[r2SCAN] BaBOF3(010) surface (P2_1/c), F-terminated, with B beneath and, on the other side, F-terminated, with Ba beneath: mean surface energy γ = 0.69 J/m^2, height of occupied surface states above the valence-band maximum (VBM) = 0.24 eV, depth of empty surface states below the conduction band minimum = 1.28 eV, tensile surface stress averaged over both faces and all in-plane directions = 0.8 N/m